Simulation summary

CuIn2Sb2 [P21/c]
functional: HSE06
density of states within about 0.2 eV of the Fermi energy: 0.307 states/eV per atom

monoclinic FeSeS(010) surface [P21/c], d_slab = 5.5 Å
functional: r2SCAN+rVV10
electron affinity (EA): 5.0 eV

cubic Cu7Si [Fm-3m], neutral copper vacancy (next to 12 Cu), cell size N_atoms = 32
functional: PBEsol
density of states within about 0.4 eV of the Fermi energy: 0.274 states/eV per atom

tetragonal Sc2PdAu(110) surface [P4/mmm], d_slab = 4.7 Å
functional: HSE06
calculated electronic band gap: 0.0 eV